Task: estimate the LDA result for K2Zn3N2Te in P6/mmm, hexagonal.
Answer: effective mass of electrons 0.19 m_0